{"formula": "Mg-for-Ru substitution at the Σ5 (310)[001] symmetric tilt grain boundary in RuAl of CsCl type", "case": "one segregated atom for every 0.84 nm² of boundary", "xc": "RPBE", "remark": "not checked against measurements", "energy of the solute at its most stable segregation site minus that on a substitutional site in bulk RuAl [eV]": -1.07}